Formula & Space group & Case & Theory & Strain component in the direction normal to (0001) [%] \\
\hline
TaNb2WC2 & P3m1 & -2% biaxial strain in the (0001) plane & DFT-PBE & 1.270 \\
Zn3Ga2O6 & R3m & +2% biaxial strain parallel to (0001) & DFT-PBE & -1.521 \\
4H-SiC & - & +2.4% biaxial strain parallel to (0001) & DFT-PBE & -0.426 \\
ordered Sn0.5Ge0.125Si0.375 & R3m & +0.5% biaxial strain parallel to (0001) & DFT-PBEsol & -0.315 \\
VAl3O6 & R3 & -2% biaxial strain parallel to (0001) & DFT-PBE & 1.316 \\
MgSiN2 & R3m & -1.5% biaxial strain in the (0001) plane & DFT-PBE & 0.494 \\
hexagonal GeSb4Te7 & P-3m1 & -1% biaxial strain parallel to (0001) & rVV10 & 1.103 \\
Sc2Ge2Te5 & P-3m1 & -1% biaxial strain parallel to (0001) & rev-vdW-DF2 & 0.702 \\
alpha-LiAlO2 & - & +2% biaxial strain parallel to (0001) & DFT-PBE & -0.440 \\
Ru9Rh & P-6m2 & -2.4% biaxial strain parallel to (0001) & DFT-r2SCAN & 1.345 \\
C14 HfAl2 & P63/mmc & +3% biaxial strain in the (0001) plane & DFT-r2SCAN & -1.566 \\
Lu2Zn17 & R-3m & +2.4% biaxial strain parallel to (0001) & DFT-PBEsol & -1.219 \\
GeBi2Sb2Te7 & P3m1 & +1.5% biaxial strain parallel to (0001) & rev-vdW-DF2 & -1.617 \\
Zr6CN3 & R3 & -1.5% biaxial strain in the (0001) plane & DFT-r2SCAN & 0.978 \\
SrLiSn & P6_3/mmc & +1.5% biaxial strain parallel to (0001) & DFT-PBEsol & -0.786 \\
GeSb2SeTe3 & R3m & -0.8% biaxial strain parallel to (0001) & rev-vdW-DF2 & 0.941 \\
PbSiGe2 & P3m1 & +1.6% biaxial strain parallel to (0001) & DFT-PBE & -0.835 \\
SnPbSi6 & R3m & -1% biaxial strain parallel to (0001) & DFT-PBE & 0.497 \\
MnTiO3 & R3c & -1.5% biaxial strain parallel to (0001) & DFT-r2SCAN & 1.479 \\
Mn3Sn & P63/mmc & +0.8% biaxial strain in the (0001) plane & DFT-PBEsol & -0.445 \\
VMoS2Se2 & P-6m2 & +2.4% biaxial strain parallel to (0001) & PBE+D3(BJ) & -0.892 \\
wurtzite GaN & P63mc & +1.2% biaxial strain in the (0001) plane & DFT-PBE & -0.525 \\
InAl5N5Sb & P3m1 & +1% biaxial strain in the (0001) plane & DFT-PBEsol & -0.868 \\
TiSiC2 & R3m & +1% biaxial strain parallel to (0001) & DFT-PBEsol & -0.552 \\